Simulation summary

We ran r2SCAN+U on a disordered solid solution of NiWxMo1−xO4 (x = 0.75) (P2/c) and found that its average tungsten–oxygen nearest-neighbour (NN) separation is 1.94 Å and its average molybdenum–oxygen nearest-neighbour (NN) separation is 1.94 Å.
We ran r²SCAN on a disordered solid solution of MoC1−xPx (x = 0.267) (P-6m2) and found that its average molybdenum–carbon nearest-neighbour (NN) separation is 2.24 Å and its average molybdenum–phosphorus nearest-neighbour (NN) separation is 2.36 Å.
When a disordered solid solution of (AgxCu1−x)2CdGeS4 (x = 0.75) (Pmn2_1) is calculated with r²SCAN, the average silver–sulfur nearest-neighbour (NN) separation is 2.54 Å and the average copper–sulfur nearest-neighbour (NN) separation is 2.33 Å.
When a disordered solid solution of MgxZn1−xSiAs2 (x = 0.367) (I-42d) is calculated with r²SCAN, the average magnesium–arsenic nearest-neighbour (NN) separation is 2.57 Å and the average zinc–arsenic nearest-neighbour (NN) separation is 2.47 Å.
When a random alloy of Ge0.633Cr0.367Te (R3m) is calculated with r2SCAN+rVV10, the average germanium–tellurium nearest-neighbour (NN) separation is 2.95 Å and the average chromium–tellurium nearest-neighbour (NN) separation is 2.88 Å.
We ran r²SCAN on a random alloy of Ta0.75Sc0.25B2 (P6/mmm) and found that its average tantalum–boron nearest-neighbour (NN) separation is 2.44 Å and its average scandium–boron nearest-neighbour (NN) separation is 2.45 Å.
We ran r2SCAN+rVV10 on a disordered solid solution of PbxCd1−xSe (x = 0.943) (Fm-3m) and found that its average lead–selenium nearest-neighbour (NN) separation is 3.07 Å and its average cadmium–selenium nearest-neighbour (NN) separation is 2.91 Å.
When a disordered solid solution of (FexGa1−x)2O3 (x = 0.25) (R-3c) is calculated with r2SCAN+U, the average iron–oxygen nearest-neighbour (NN) separation is 2.03 Å and the average gallium–oxygen nearest-neighbour (NN) separation is 2.00 Å.
When a disordered solid solution of MgxZn1−xSiP2 (x = 0.25) (I-42d) is calculated with r²SCAN, the average magnesium–phosphorus nearest-neighbour (NN) separation is 2.49 Å and the average zinc–phosphorus nearest-neighbour (NN) separation is 2.38 Å.
We ran r²SCAN on a disordered solid solution of LaCuxAl1−xO3 (x = 0.5) (R-3c) and found that its average copper–oxygen nearest-neighbour (NN) separation is 1.96 Å and its average aluminum–oxygen nearest-neighbour (NN) separation is 1.91 Å.
We ran r2SCAN+rVV10 on a disordered solid solution of GexPb1−xSe (x = 0.875) (Pnma) and found that its average germanium–selenium nearest-neighbour (NN) separation is 2.56 Å and its average lead–selenium nearest-neighbour (NN) separation is 2.87 Å.
When a random alloy of CdSe0.114S0.886 (F-43m) is calculated with r2SCAN+rVV10, the average cadmium–selenium nearest-neighbour (NN) separation is 2.63 Å and the average cadmium–sulfur nearest-neighbour (NN) separation is 2.54 Å.
When a disordered solid solution of Nb2Al0.5In0.5C (P6_3/mmc) is calculated with r²SCAN, the average niobium–aluminum nearest-neighbour (NN) separation is 2.95 Å, the average niobium–indium nearest-neighbour (NN) separation is 2.97 Å, the average Al–Al nearest-neighbor distance is 3.09 Å, the average aluminum–indium nearest-neighbour (NN) separation is 3.14 Å and the average In–In nearest-neighbor distance is 3.18 Å.
When a disordered solid solution of SnTe1−xAsx (x = 0.5) (Fm-3m) is calculated with r2SCAN+rVV10, the average tin–tellurium nearest-neighbour (NN) separation is 3.12 Å and the average tin–arsenic nearest-neighbour (NN) separation is 2.94 Å.
We ran r²SCAN on a disordered solid solution of LaxSr1−xRh2Ge2 (x = 0.5) (I4/mmm) and found that its average lanthanum–rhodium nearest-neighbour (NN) separation is 3.40 Å, its average lanthanum–germanium nearest-neighbour (NN) separation is 3.27 Å, its average strontium–rhodium nearest-neighbour (NN) separation is 3.41 Å and its average strontium–germanium nearest-neighbour (NN) separation is 3.29 Å.
We ran r2SCAN+rVV10 on a disordered solid solution of HfxTi1−xSe2 (x = 0.259) (P-3m1) and found that its average hafnium–selenium nearest-neighbour (NN) separation is 2.64 Å and its average titanium–selenium nearest-neighbour (NN) separation is 2.56 Å.
We ran r²SCAN on a disordered solid solution of MnIr1−xPdx (x = 0.25) (P4/mmm) and found that its average manganese–iridium nearest-neighbour (NN) separation is 2.66 Å, its average manganese–palladium nearest-neighbour (NN) separation is 2.68 Å, its average Ir–Ir nearest-neighbor distance is 2.75 Å, its average iridium–palladium nearest-neighbour (NN) separation is 2.78 Å and its average Pd–Pd nearest-neighbor distance is 2.77 Å.
We ran r2SCAN+rVV10 on a disordered solid solution of InP1−xAsx (x = 0.511) (F-43m) and found that its average indium–phosphorus nearest-neighbour (NN) separation is 2.56 Å and its average indium–arsenic nearest-neighbour (NN) separation is 2.62 Å.
We ran r²SCAN on a disordered solid solution of Ir1−xCox (x = 0.254) (Fm-3m) and found that its average Ir–Ir nearest-neighbor distance is 2.69 Å, its average iridium–cobalt nearest-neighbour (NN) separation is 2.66 Å and its average Co–Co nearest-neighbor distance is 2.63 Å.
When a random alloy of Pb0.255Mg0.745S (Fm-3m) is calculated with r2SCAN+rVV10, the average lead–sulfur nearest-neighbour (NN) separation is 2.86 Å and the average magnesium–sulfur nearest-neighbour (NN) separation is 2.66 Å.
When a disordered solid solution of ZrxY1−xN (x = 0.5) (Fm-3m) is calculated with r²SCAN, the average zirconium–nitrogen nearest-neighbour (NN) separation is 2.33 Å and the average yttrium–nitrogen nearest-neighbour (NN) separation is 2.40 Å.
When a disordered solid solution of FexCo1−xSn2 (x = 0.75) (I4/mcm) is calculated with r²SCAN, the average Fe–Fe nearest-neighbor distance is 2.64 Å, the average iron–cobalt nearest-neighbour (NN) separation is 2.69 Å, the average iron–tin nearest-neighbour (NN) separation is 2.80 Å, the average Co–Co nearest-neighbor distance is 2.77 Å and the average cobalt–tin nearest-neighbour (NN) separation is 2.76 Å.
When a disordered solid solution of Nb2Ga0.25Sn0.75C (P6_3/mmc) is calculated with r²SCAN, the average niobium–gallium nearest-neighbour (NN) separation is 2.92 Å, the average niobium–tin nearest-neighbour (NN) separation is 2.95 Å, the average Ga–Ga nearest-neighbor distance is 3.17 Å, the average gallium–tin nearest-neighbour (NN) separation is 3.20 Å and the average Sn–Sn nearest-neighbor distance is 3.25 Å.
We ran r2SCAN+U on a disordered solid solution of Ba2V0.25Fe0.75O4 (P2_1/c) and found that its average vanadium–oxygen nearest-neighbour (NN) separation is 1.71 Å and its average iron–oxygen nearest-neighbour (NN) separation is 1.82 Å.
When a random alloy of HgS0.619Te0.381 (P3221) is calculated with r2SCAN+rVV10, the average mercury–sulfur nearest-neighbour (NN) separation is 2.41 Å and the average mercury–tellurium nearest-neighbour (NN) separation is 2.67 Å.
We ran r²SCAN on a random alloy of Co2MnGe0.75Ga0.25 (Fm-3m) and found that its average cobalt–germanium nearest-neighbour (NN) separation is 2.46 Å and its average cobalt–gallium nearest-neighbour (NN) separation is 2.48 Å.
We ran r²SCAN on a disordered solid solution of ZrxY1−xN (x = 0.733) (Fm-3m) and found that its average zirconium–nitrogen nearest-neighbour (NN) separation is 2.31 Å and its average yttrium–nitrogen nearest-neighbour (NN) separation is 2.37 Å.
When a disordered solid solution of InxGa1−xN (x = 0.367) (P6_3mc) is calculated with r²SCAN, the average indium–nitrogen nearest-neighbour (NN) separation is 2.13 Å and the average gallium–nitrogen nearest-neighbour (NN) separation is 1.97 Å.
We ran r²SCAN on a disordered solid solution of Sr4Hf2.286Ti0.714O10 (I4/mmm) and found that its average hafnium–oxygen nearest-neighbour (NN) separation is 2.07 Å and its average titanium–oxygen nearest-neighbour (NN) separation is 1.98 Å.
We ran r²SCAN on a random alloy of Cu2MgSiSeS3 (Pmn21) and found that its average copper–selenium nearest-neighbour (NN) separation is 2.43 Å, its average copper–sulfur nearest-neighbour (NN) separation is 2.30 Å, its average magnesium–selenium nearest-neighbour (NN) separation is 2.57 Å, its average magnesium–sulfur nearest-neighbour (NN) separation is 2.47 Å, its average silicon–selenium nearest-neighbour (NN) separation is 2.28 Å and its average silicon–sulfur nearest-neighbour (NN) separation is 2.15 Å.
We ran r²SCAN on a random alloy of Ta2B0.25Co0.75 (I4/mcm) and found that its average tantalum–boron nearest-neighbour (NN) separation is 2.53 Å, its average tantalum–cobalt nearest-neighbour (NN) separation is 2.59 Å, its average B–B nearest-neighbor distance is 2.84 Å, its average boron–cobalt nearest-neighbour (NN) separation is 2.41 Å and its average Co–Co nearest-neighbor distance is 2.45 Å.
When a disordered solid solution of ZnxCd1−xS (x = 0.745) (F-43m) is calculated with r²SCAN, the average zinc–sulfur nearest-neighbour (NN) separation is 2.35 Å and the average cadmium–sulfur nearest-neighbour (NN) separation is 2.52 Å.